Calculated properties

Compound, Space group, System, Functional, Remark, Result, measured
cubic diamond (carbon), -, "Li interstitial defect, neutral, 1 unpaired electron", hybrid DFT (HSE06), "from a small supercell, whose images affect the defect strongly", on-site force constant of Li (softest direction) 22.9 eV/Å²; on-site force constant of Li (intermediate direction) 23.9 eV/Å²; on-site force constant of Li (stiffest direction) 35.2 eV/Å², -
"protolysis of Ir(acac)(CO)2 by CH3SH in the gas phase, giving Ir(CH3S)(CO)2 and Hacac", -, "Hacac: acetylacetone (enol), acac: acetylacetonate", PBE0-D3(BJ)//ωB97X-D3(BJ), "the same calculation in ωB97M-V missed its lab check on activation energies; the saddle lies below the separated products; part of the path wasn't followed, so the barrier may be higher", "activation enthalpy at 298 K (from separated reactants, singlet path) 12.9 kJ/mol", -
Pca21-phase HfO2 doped with 12.5% Y and 6.25% Ge (cation-site basis) and containing 3.12% compensating O vacancies (O-site basis), -, "stress-free, one quasi-random Hf26Y4Ge2O62 cell, single domain, axis 1 the long one and 3 along the polarization as counted from fluorite", r2SCAN+rVV10, not checked against measurements; functionals disagree widely, piezoelectric constant e33 -1.02 C/m², -
"SiO2(101) (α-cristobalite, 4.9 single silanols/nm²)", -, "reaction O-GaMe2* + tBuOH → O-GaMe(OtBu)* + CH4 (co-reactant's ligand exchange; following O-H* + GaMe3 → O-GaMe2* + CH4; the grafted Ga is bonded to one O and one OH of the surface), 1.63 nm² cell", r2SCAN+rVV10, -, "highest occupied level of the slab (before the step, relative to vacuum) -6.75 eV; lowest unoccupied level of the slab (before the step, relative to vacuum) -1.49 eV; change in the cell's outward dipole (at the transition state, from the surface before the step) 0.71 e Å", -
hydroxylated α-Al2O3(0001) (15.3 bridging OH/nm²), -, "band of the symmetric Si-O stretch of O bonded to C and Si (mixed with the skeletal bend at Si bonded to C and three O; the higher in wavenumber of 2 such; one mode per cell) at the reacting site after the step O-H* + SiPh(OMe)3 → O-SiPh(OMe)2* + MeOH, 1.4 nm² cell", DFT (PBEsol), such values missed their lab check in r2SCAN+rVV10; the product may have lower forms, harmonic wavenumber 719 cm-1, -
neutral Si–O bond hydrolysis in SiF3–OSi(OH)3 (SiO2 cluster model) in water, -, "no further explicit waters, etchant at 1 mol/L, associative path", ωB97M-V/SMD//B3LYP-D4, this method missed its lab check, gas-phase electronic part of the Gibbs energy barrier at 25 °C 99.3 kJ/mol; continuum solvation part of the Gibbs energy barrier at 25 °C -11.0 kJ/mol; zero-point part of the Gibbs energy barrier at 25 °C -0.7 kJ/mol; thermal enthalpy part of the Gibbs energy barrier at 25 °C -3.7 kJ/mol; entropic (-TΔS) part of the Gibbs energy barrier at 25 °C 31.5 kJ/mol, -
regular carbon-carbon bond close to the polar-face 4H-SiC/SiO2 interface in model 4, -, "1.1 Å into the 4H-SiC from interface 1, the Si face, (0001), of 4H-SiC against SiO2, total charge +1, reaction: among the atoms of C-H-C, a step that breaks C-H and forms C-C and O-H", HISS + transition-state theory with a kT/h prefactor, one path at one site in one model; a more direct path may be much lower; not checked against measurements, log10 of the zero-point-corrected forward rate per second (at 125 °C) -3.5; log10 of the zero-point-corrected forward rate per second (at 400 °C) 3.4, -
hexagonal lanthanum oxide, -, "Zn substitutional on La, charge 0, spin 1/2, about Cs symmetry, nucleus: La with 7 O at 2.31 to 2.70 Å, 2.7 Å from the atom with the most spin", hybrid DFT (HSE06), "a lower, rearranged state exists; the isotropic part lacks core polarization", isotropic ¹³⁹La hyperfine coupling a -6.28 MHz; axial ¹³⁹La hyperfine coupling b (A∥ = a + 2b) 24.9 MHz, -
β-Ga2O3, C2/m, "F on O's site next to Li on Ga's site, charge +2, spin 3/2, on the Ga site with 4 O at a mean 1.84 Å and the O site with 4 Ga at a mean 2.01 Å, about Cs symmetry, nucleus: Ga with 6 O at 1.93 to 2.06 Å, 4.4 Å from the atom with the most spin, mean of 2 alike", hybrid DFT (HSE06), the ground state is unsure, net spin on the atom (in its Voronoi cell) -0.006 electrons; net s spin on the atom (in its PAW sphere) -0.003 electrons; net p spin on the atom (in its PAW sphere) -0.006 electrons, -
(001)-oriented monoclinic HfO2 on amorphous SiO2, -, O atom (bonded to 2 Si at 1.62 to 1.66 Å with an angle of 118°; 5.2 Å from the defect's centre; 1.2 Å into the amorphous SiO2 from the interface) at an O vacancy (charge -1; spin moment 1 μB; 2.5 Å into the monoclinic HfO2 from the interface) in a stack, r2SCAN ΔSCF on HSE06 geometries, atoms' shifts narrowly missed their lab check; one small model of the interface; the mean of any spin-split line; includes this model's interface dipole, core-level O 1s binding-energy shift (relative to the mean line inside the monoclinic HfO2 without the defect) 1.09 eV, -
rock-salt GaN co-doped with 4.17 at.% Ca and 4.17 at.% Sn (cation basis), -, "stress-free, one quasi-random Ga44Ca2Sn2N48 cell", DFT (r2SCAN), not checked against measurements, lattice constant a 4.267 Å, -
Rh(EtCp)(cod) adsorbed on Rh(211) precovered with 7.3 CO per nm², -, "1.78 nm² cell, cod: 1,5-cyclooctadiene", optB88-vdW//rev-vdW-DF2, "the same calculation in rev-vdW-DF2 missed its lab check on clean surfaces; an adsorbate's ring lies on the surface, and has nearly left its metal; an adsorbed state may be short-lived", change in adsorption energy from the clean surface (positive if weaker) 1.07 eV, -
Y2Si2O7 with an amorphous structure, -, "one Ne atom, at one cell's bottleneck, in a ring of 3 Y, 2 Si and 5 O atoms, centred 1.42 Å from the nearest atom of the undisturbed glass, closest contact Ne to O 2.32 Å", transition-state theory on r2SCAN+rVV10, not checked against measurements; a learned potential made the glass; bonds of the glass change; uncertain by an order of magnitude or more; a real film may be far more permeable, "log10 of the permeability in mol/(m s Pa) (that cell's, dilute gas, 25 °C) -36.8; log10 of the permeability in mol/(m s Pa) (that cell's, dilute gas, 200 °C) -28.4; log10 of the permeability in mol/(m s Pa) (that cell's, dilute gas, 400 °C) -24.1; log10 of the permeability in mol/(m s Pa) (that cell's, dilute gas, 900 °C) -19.8", -
"rearranged form of bare C54-TiSi2(001), after adsorbing 15.3 N per nm²", -, "reaction 1/2 N2(g) → N(surface), 1.57 nm² cell", r2SCAN+rVV10, "not checked against measurements; a rebuilt layer, which a real surface needn't reach", mean reaction energy (from zero up to this coverage) -1.72 eV; mean reaction energy (from 11.5 per nm² up to this coverage) -1.77 eV, -
silicon, -, "Fe interstitial defect neighboring an Au substitutional, charge +1, spin 1, about Cs symmetry, nucleus: Si with 3 Si at 2.36 to 2.38 Å, 1 Au at 2.49 Å and 1 Fe at 2.57 Å, 2.57 Å from the atom with the most spin, mean of 2 alike", hybrid DFT (HSE06), may be spin-contaminated, net spin on the atom (in its Voronoi cell) -0.077 electrons; net s spin on the atom (in its PAW sphere) -0.004 electrons; net p spin on the atom (in its PAW sphere) -0.029 electrons; net d spin on the atom (in its PAW sphere) -0.001 electrons, -
monoanion [Au(C2H2N3)2]⁻ in water solution, -, "linear, singlet, ligand bound by 2 ring N; ligand, in any protonation state: 1,2,4-triazole", B3LYP-D4/C-PCM with no outer waters, -, highest harmonic wavenumber 3252 cm-1, -
"SiH4* → SiH3* + H* on tetragonal WSi2(112), Si-terminated, 4.0 N(CH3)2 nm⁻² precoverage", -, 1.24 nm² cell, r2SCAN+rVV10//rev-vdW-DF2, the same calculation in rev-vdW-DF2 missed its lab check on clean surfaces' barriers; it binds differently on the clean surface, "energy of the transition state less that on the clean surface, both relative to the gas 0.29 eV", -
amorphous 3:2:1 indium-gallium-zinc oxide, -, "O atom (bonded to 1 In and 2 Ga; 1.97 Å from the defect) at interstitial H (charge -1; as a hydroxyl; nearest metals Ga at 2.6 Å, Ga at 2.6 Å, In at 2.6 Å, Ga at 2.6 Å and In at 2.7 Å)", LAK on r2SCAN geometries, "such values missed their lab check; a learned potential made the glass; it may ionize in a larger cell; metals trap two of the electrons, and in HSE06 such forms are almost never as stable as charge +1; the sign means little, as η is near 1", quadrupole coupling C_Q of ¹⁷O -4.65 MHz, -
"N-adsorbed NiSi(010) (3.5 atoms/nm² on the bare surface, Pnma setting with b shortest)", -, "removal of one surface atom as Ni(g), 1.13 nm² cell", RPBE//r2SCAN+rVV10, "not checked against measurements; a rebuilt layer, which a real surface needn't reach; an upper bound; the starting surface has a lower form", "removal energy (at the easiest site found, with any ligands taken from the surface) 5.48 eV", -
"Se-doped InSb (F-43m, 4.5×10²⁰ cm⁻³, 3.12% of Sb sites substituted)", -, "periodic array of neutral dopants, at the undoped r2SCAN+rVV10 lattice, no spin-orbit coupling", HSE06 on r2SCAN geometries, not checked against measurements, number of free electrons per dopant 1; theoretical band gap of the undoped host 0.317 eV, -
anatase TiO2 with 1 Y for Ti and 1 V for Ti in 8 formula units, -, "lowest arrangement found, stress-free, space group Cmm2, the ideal anatase cell's axes a ≤ b", DFT (LDA), "the same calculation in r2SCAN+rVV10 missed its lab check; functionals give different space groups; the cell is polar, so this may be a frozen ferroelectric's response", soft-mode share of the ionic permittivity along b 0.35, -
hexagonal hafnium diboride, P6/mmm, AlB2-type structure, RPBE, -, lattice constant a 3.163 Å; lattice constant c 3.513 Å, "a = 3.141, c = 3.47 Å (ZrB2 type, hexagonal, X-ray diffraction)"
bare Cu2O (111) substrate, -, "O atom (in C2F3O2; bonded to C, and to Cu of the surface) of reacted CF3COOH (split into C2F3O2 (on Cu) and H (on O)), coverage 0.81 per nm²", r2SCAN ΔSCF on r2SCAN+rVV10 geometries, "not checked against measurements; another termination may be more stable; the surface is metastable, as it has a lower form; includes a rearrangement of the slab; other products may be lower", core-level O 1s binding-energy shift (relative to O bonded to C in gaseous CF3COOH) -2.16 eV; initial-state part of the O 1s shift (relative to O bonded to C in gaseous CF3COOH) 0.17 eV; final-state (screening) part of the O 1s shift (relative to O bonded to C in gaseous CF3COOH) -2.33 eV, -
"ZrCp(NMe2)3 adsorbed on fluorinated bixbyite Y2O3(111), with 3.1 bridging F per nm²", -, "coverage 0.52 per nm², intact", RPBE-D3//r2SCAN+rVV10, not checked against measurements, adsorption energy (negative if bound) -1.56 eV, -
single adatom of Nb at a step of type A (square microfacet) on Ru(0001), -, -, transition-state theory on PBEsol, "the same calculation in r2SCAN+rVV10 missed its lab check on barriers; the prefactor is assumed, and may be tenfold off", rate per path of descending the step by exchange (25 °C) 6e+06 s⁻¹; rate per path of descending the step by exchange (100 °C) 8.2e+07 s⁻¹; rate per path of descending the step by exchange (250 °C) 1.6e+09 s⁻¹; rate per path of descending the step by exchange (400 °C) 8.5e+09 s⁻¹, -
"aqueous conversion of [LaF2(OH)(H2O)5] (distorted square antiprismatic, singlet) to [LaF2(OH)(H2O)2] (trigonal bipyramidal, singlet)", -, balanced by liquid water, PBE0-D3(BJ)/SMD//B3LYP-D4 with no outer waters, not checked against measurements, standard Gibbs energy change at 25 °C -28.3 kJ/mol, -
vapor-phase ligand metathesis of MoCl5 with Al(C2H5)3 giving Mo(C2H5)Cl4 and Al(C2H5)2Cl, -, -, ωB97X-D3(BJ), -, Mo-C distance (new bond in the first product) 2.11 Å; Mo-C Mayer bond order (new bond in the first product) 1.02; Hirshfeld charge on the Mo in the first product 0.64 e; Al-Cl distance (new bond in the second product) 2.11 Å; Al-Cl Mayer bond order (new bond in the second product) 1.14; Hirshfeld charge on the Al in the second product 0.56 e, -
gas-phase ion-pair formation e⁻ + RuH(iPr-amd)(CO)2 → RuH(CO)2⁻ + iPr-amd⁺ (rearranged) + e⁻, -, "iPr-amd: N,N'-diisopropylacetamidinato", B2GP-PLYP-D3(BJ)//ωB97X-D3(BJ), not checked against measurements, thermochemical threshold energy at 0 K 7.88 eV, -
the gas-phase protolysis RuO(OH)2F2 + H2O → RuO(OH)3F + HF, -, -, CCSD(T)//ωB97X-D3(BJ), the same calculation in ωB97M-V missed its lab check on transition metals' reaction enthalpies, reaction enthalpy at 298 K -26.0 kJ/mol, -
SiFI2* → SiI2* + F* on Si/Ti-terminated Ti5Si3(0001), -, -, optB88-vdW//rev-vdW-DF2, not checked against measurements; the program warned about an electronic state, reaction energy (each species adsorbed separately) -1.24 eV, -
B on Si's site near the interface of SiO2 on Si(001) (model 3), -, "1.5 Å into the amorphous SiO2 from interface 2, at a site bonded to 4 O", hybrid DFT (HSE06), one site in one model; shallow levels aren't counted, stable charge across the gap of Si -1 e, -
aqueous-phase scission of the silicon–germanium bond in Si(GeH3)(OH)2-GeH3 (a molecular model for SiGe) by the HF2⁻ ion, -, "2 further explicit waters, etchant at 1 mol/L, associative path", ωB97M-V/C-PCM//B3LYP-D4, this method missed its lab check, "Gibbs energy of the reactant complex relative to the separated reactants (25 °C) 12.2 kJ/mol; Gibbs energy of the first transition state relative to the separated reactants (Si-F forms, 25 °C) 45.5 kJ/mol; Gibbs energy of the first intermediate relative to the separated reactants (adduct, 25 °C) 20.2 kJ/mol; Gibbs energy of the second transition state relative to the separated reactants (Si-Ge breaks, 25 °C) 26.4 kJ/mol; Gibbs energy of the second intermediate relative to the separated reactants (with the bond broken and a new group on the center, 25 °C) 6.6 kJ/mol; Gibbs energy of the third transition state relative to the separated reactants (3 H transfers, 25 °C) 16.0 kJ/mol", -